compound, space group, method, distance to the next valence band [eV]
C₁₁H₂₁O₂P, "P1̄, No. 2", r2SCAN+rVV10, 0.04